DFT results

cubic CoRuZrHf (F-43m, no. 216), (110) face, slab thickness = 6.7 Å
functional: r2SCAN
mean distance to the nearest neighbour: 2.715 Å
distance between the film's outermost nuclei: 4.646 Å
shortest distance between two atoms: 2.636 Å

monoclinic CoBa$_2$N$_2$ (C2/m, no. 12)
functional: HSE06
density of states within about 0.2 eV of the Fermi level: 0.171 states/eV per atom
spin polarisation near the Fermi level: -84.89 %
largest spin moment on one atom: 1.707 μB

cubic InSrBa (F-43m, no. 216), (110) face, slab thickness = 14.4 Å
functional: LDA
density of states within about 0.2 eV of the Fermi level: 1.471 states/eV per atom

In2GaP2As (Cm), Cd substituting for In (next to 1 As and 3 P), 1 in 12
functional: r2SCAN
lattice constant a: 13.64 Å
lattice constant b: 4.073 Å
lattice constant c: 5.875 Å
mean distance from the doped site to its 4 nearest neighbours: 2.567 Å
change in volume per atom: -0.202 %